Calculated properties

1. zincblende GaAs, pair made of a substitutional N impurity at the As site and a substitutional O impurity at the As site, charge 0, spin 1/2, about Cs symmetry, nucleus: Ga with 4 As at 2.45 to 2.46 Å, 4.06 Å from the atom with the most spin, mean of 2 alike: HSE06 (remark: this charge is never the stable one; the isotropic part lacks core polarization) principal value of A(⁶⁹Ga) closest to zero 77.3 MHz, middle principal value of A(⁶⁹Ga) by magnitude 79.0 MHz, largest-magnitude principal value of the ⁶⁹Ga hyperfine tensor 93.8 MHz
2. monoclinic Ga2O3, substitutional vanadium impurity at the Ga site, charge 0, spin 1, on the Ga site with 6 O at a mean 2.00 Å, about Cs symmetry, nucleus: Ga with 6 O at 1.94 to 2.08 Å, 3.11 Å from the atom with the most spin, mean of 2 alike: HSE06 (remark: the isotropic part lacks core polarization) principal value of A(⁶⁹Ga) closest to zero 17.4 MHz, middle principal value of A(⁶⁹Ga) by magnitude 17.4 MHz, largest-magnitude principal value of the ⁶⁹Ga hyperfine tensor 19.7 MHz